DFT results

formula	system	functional	remark	smallest bond length d(Ru–Ru) [Å]	longest Ru–Ru bond length [Å]	ruthenium–aluminum bond distance to the adsorbate [Å]	ruthenium–carbon bond distance to the adsorbate [Å]
pristine Ru(0001)	surface Ru atom (bonded to 9 Ru, and to Al and C of the adsorbate; 0.1 Å above the adsorbate-free surface's top heavy atom; one of 2 alike) beside intact adsorbed AlMe2(OiPr), adsorbed at a surface density of 0.99 × 10¹⁴ per cm²	r2SCAN+rVV10	at best metastable, as a reacted form is lower	2.61	2.85	2.53	2.53